Computed values

According to r2SCAN+U, the (10-10) surface of trigonal CaCo2F6 (calcium cobalt fluoride) in P-31m, trigonal (terminated by a half-occupied layer of CaF2 over CoF2) has a mean of the two principal surface stresses (tension positive) of -0.2 N/m.